First-principles data

r2SCAN+rVV10 predicts that polar orthorhombic (Pca21) HfO2 with La on 12.5% of the cation sites and compensating vacancies on 3.12% of the O sites, with the dopants filling adjacent cation planes in turn, normal to the polar phase's c axis (stress-free, Hf28La4O62 cell, single domain, axis 1 the long one and 3 along the polarization as counted from fluorite) (remark: the polar phase is strongly distorted) has a clamped-ion piezoelectric constant e33 of 0.52 C/m², an internal-strain part of the piezoelectric constant e33 of -1.50 C/m² and a clamped-ion elastic constant C33 of 433 GPa.
r2SCAN+rVV10 predicts that ZrO2 (polar orthorhombic Pca2₁) doped with Nd on 6.25% of the cation sublattice and charge-balanced by vacancies on 1.56% of O sites ((111) film at -2% biaxial strain, one quasi-random Zr30Nd2O63 cell, single domain, axis 1 the long one and 3 along the polarization as counted from fluorite) (remark: functionals disagree widely) has a clamped-ion piezoelectric constant e33 of 0.61 C/m² and an internal-strain part of the piezoelectric constant e33 of -2.50 C/m².
r2SCAN+rVV10 gives polar orthorhombic (Pca21) HfO2 with Y on 6.25% of the cation sites and W on 3.12% of the cation sites (stress-free, one quasi-random Hf29Y2WO64 cell, single domain, axis 1 the long one and 3 along the polarization as counted from fluorite) a clamped-ion piezoelectric constant e33 of 0.62 C/m², an internal-strain part of the piezoelectric constant e33 of -2.07 C/m² and a clamped-ion elastic constant C33 of 449 GPa.